First-principles data

PW91 run on orthorhombic Cd2ZnTe3 in Imm2, -1% biaxial strain in the (010) plane finished: hole mass (harmonic mean over directions) = 0.172 m_e
rev-vdW-DF2 run on 2H-WTe2, +0.75% biaxial strain in the (0001) plane (remark: doubtful) finished: hole mass (harmonic mean over directions) = 1.208 m_e
DFT (PBE) run on tetragonal SiGe5N8 in I-4, -1% biaxial strain in the (001) plane (remark: doubtful) finished: hole mass (harmonic mean over directions) = 1.476 m_e
DFT (r2SCAN) run on tetragonal Na2Mg2CS in P4mm, +1.5% biaxial strain in the (001) plane, other dimensions held finished: hole mass (harmonic mean over directions) = 0.929 m_e
DFT-LDA run on trigonal Sn3S4Se2 in P-3m1, +1.5% biaxial strain in the (0001) plane finished: hole mass (harmonic mean over directions) = 0.547 m_e
revTPSS run on orthorhombic Ge3Si7 in Imm2 finished: hole mass (harmonic mean over directions) = 0.186 m_e
DFT (PBE) run on InAl3P4 in P3m1, +2% biaxial strain in the (11-20) plane finished: hole mass (harmonic mean over directions) = 0.345 m_e, energy relative to the unstrained cell = 8.313 meV/atom, mean in-plane stress, positive in tension = 3.025 GPa
rVV10 run on ZrPtS4 in P2/m (remark: doubtful) finished: hole mass (harmonic mean over directions) = 0.607 m_e
MS2 run on orthorhombic MgCdSeTe in Pmm2 finished: hole mass (harmonic mean over directions) = 0.349 m_e
DFT (PBE) run on Ca2PbZrO6 in Fm-3m finished: hole mass (harmonic mean over directions) = 1.349 m_e
DFT (PBE) run on NaCuTe in P4/nmm finished: hole mass (harmonic mean over directions) = 0.242 m_e
DFT (PBE) run on orthorhombic WO3 in Cmcm, +1.2% uniaxial strain along [001] (remark: doubtful) finished: hole mass (harmonic mean over directions) = 1.683 m_e
DFT-LDA run on monoclinic LuInTa2O8 in P2, +3% biaxial strain in the (001) plane, other dimensions held (remark: doubtful) finished: hole mass (harmonic mean over directions) = 1.658 m_e
LAK run on brookite TiO2 in Pbca, +0.5% biaxial strain in the (001) plane finished: hole mass (harmonic mean over directions) = 1.512 m_e [measured: unstrained TiO2 (anatase, I41/amd): hole mass = 0.8 m_e (298 K)]
DFT (PBE) run on trigonal Ga2AlN3 in P3m1 finished: hole mass (harmonic mean over directions) = 0.466 m_e
PW91 run on CaCN2 in R-3m, +4.5% shear strain between [0001] and [1-100] finished: hole mass (harmonic mean over directions) = 0.906 m_e
DFT (PBEsol) run on monoclinic PdSeS in P21/c, -1.6% biaxial strain in the (010) plane (remark: doubtful: the gap is so narrow that the bands may be inverted) finished: hole mass (harmonic mean over directions) = 0.703 m_e
DFT (PBEsol) run on monoclinic Y2ScIn3N6 in C2, +2.4% uniaxial strain along [001] (remark: doubtful) finished: hole mass (harmonic mean over directions) = 0.568 m_e
DFT (PBEsol) run on monoclinic Pb2ZrSnSe6 in Cm, +1.5% shear strain between [100] and [010] finished: hole mass (harmonic mean over directions) = 0.815 m_e, energy relative to the unstrained cell = 0.232 meV/atom, shear stress = 0.161 GPa
revPBE+D3(BJ) run on trigonal GaAl3N4 in P3m1, -1.5% biaxial strain in the (0001) plane finished: hole mass (harmonic mean over directions) = 0.695 m_e
DFT-LDA run on PbGe4STe4 in R3m finished: hole mass (harmonic mean over directions) = 0.341 m_e
RPBE run on trigonal ZnSiCS in P3m1 finished: hole mass (harmonic mean over directions) = 0.559 m_e
rev-vdW-DF2 run on orthorhombic CrAlO2Cl2 in Pmm2, +3% uniaxial strain along [010] (remark: doubtful) finished: hole mass (harmonic mean over directions) = 1.172 m_e
DFT (PBEsol) run on Pb2TiSnO6 in Amm2, +3.6% shear strain between [010] and [001] (remark: doubtful: the cells may differ in a second way, such as a distortion that only some of them made, so their differences needn't come from the stated change) finished: hole mass (harmonic mean over directions) = 0.814 m_e, energy relative to the unstrained cell = 2.277 meV/atom, shear stress = 2.001 GPa